Computed values

Q: What does HSE06 give for SnIn5As3Te (P1)?
A: The calculated bandgap energy is 0.30 eV.